Calculated properties

Compound	Space group	Case	Method	Remark	Result
C	Fd-3m	B substituting for C, 1 in 54	SCAN	doubtful: it includes the strain energy of another functional's geometry	substitution energy 1.21 eV
HfZrNi2Sn2	R3m	-	PBE	-	hole mass (harmonic mean over directions) 0.626 m_e
Pt₂TiAl₆	No. 12	substitutional cadmium impurity at the aluminum site (4-fold site), 1 out of 24	r2SCAN	-	density of states within about 0.4 eV of the Fermi level 0.547 states/eV per atom
SnSO₄	-	2D slab	SCAN	-	electron affinity 3.57 eV